Calculated properties

| compound | space group | case | functional | remark | result |
|---|---|---|---|---|---|
| CrRh6Pd | P4/mmm | - | TASK | doubtful | net magnetic moment μ 0.02 μB per atom |
| RhNi3 | - | (100)-cut slab, ~8 Å slab cut parallel to {0001} of the hexagonal parent structure, with Fe occupying the outermost Ni sites | HSE06 hybrid DFT | - | electron work function 5.02 eV |
| Sr4PbSe5 | I4/m | neutral Sr vacancy, calculated in a cell of 30 atoms | HSE06 hybrid DFT | - | calculated max. energy gap near EF 1.963 eV; calculated gap between the highest occupied and lowest unoccupied levels 0.697 eV |
| HgZn7SeTe7 | Pm | - | DD-r2SCANH+SOC | - | calculated max. energy gap near EF 1.438 eV; calculated gap between the highest occupied and lowest unoccupied levels 1.438 eV |
| Zr2Si | I4/mcm | Sn dopant on a Zr site, 1 of 16 replaced | r2SCAN meta-GGA | - | density of states within about 0.4 eV of the Fermi energy 0.525 states/eV per atom |
| Ni2Rh2Pd | Immm | - | PBEsol+DMFT | - | largest persistent d-electron local moment in the paramagnet 0.322 Bohr magnetons; max. instantaneous d moment 1.300 Bohr magnetons; m*/m_band 1.726 |
| Al6AsP5 | Cm | Si substituting for P (site 2 of 3), 1 in 15 | PET-OMat-S (machine-learned potential) | - | ΔE_sub 2.33 eV |
| RbSnCl3 | P21/m | - | vdW-DF3-opt2 | doubtful: it includes the strain energy of another functional's geometry | formation energy per atom -1.58 eV/atom |
| HfTiC2 | Pmmn | - | HSE06 hybrid DFT | - | density of states within about 0.2 eV of the Fermi energy 0.097 states/eV per atom |
| YAgSSe(10-11) slab | R-3m | 11.2 Å thick | r2SCAN+D3(BJ) | - | ionization potential 5.42 eV |
| SrAu2SiSe4(010) slab | I222 | 11.6 Å thick | HSE06 hybrid DFT | - | conduction band minimum below the vacuum level 3.63 eV |
| WMoS4 | - | Sc dopant on a Mo site in a sheet, 1 of 6 replaced | r2SCAN+rVV10 | doubtful | ΔE_sub 0.10 eV |
| InPd4Sb3 | Imm2 | - | N12 | - | formation energy per atom -0.47 eV/atom |
| Ir2RhGa4 | I4/mmm | Ru dopant on a Rh site, 1 of 4 replaced | GGA-PBEsol | - | ΔE_sub 0.50 eV |
| Ga5AlNP5 | Pm | In dopant on a Ga site (site 4 of 5), 1 of 10 replaced | PET-OMat-S+D3(BJ) (machine-learned potential) | - | ΔE_sub 0.65 eV |
| Mo3S5Te | - | P substituting for S (site 3 of 5) in a sheet, 1 in 15 | HSE06 hybrid DFT | doubtful | ionization potential 5.59 eV |